Computed values

An ordered alloy with Ni substituting for 1 of 16 Cu atoms in copper (Cu) [Fm3̄m] (neutral Im-3m Cu₁₅Ni cell, [110] uniaxial tensile loading, all other stresses relaxed to zero) was studied in DFT (r2SCAN), where its true tensile stress (at 10% tensile strain) equals 5.11 GPa.